Within DFT (r2SCAN), La3Cu (space group Pnma) (+0.75% biaxial strain in the (001) plane) is found to have a density of states within about 0.4 eV of the Fermi energy of 1.194 states/eV per atom, an energy relative to the unstrained structure of 0.513 meV atom⁻¹ and a mean in-plane stress σ∥ (positive = tensile) of 0.418 GPa.